Computed values

crystal & symmetry & system & method & interstitial E_f at EF = Eg/2 (elemental chemical potential) [eV] \\
\hline
B-Nb2O5 & No. 15 & sodium at an interstitial site & the study of a defect (r2SCAN, against HSE06's band edges, with one trapped carrier's self-interaction removed) & -2.29 \\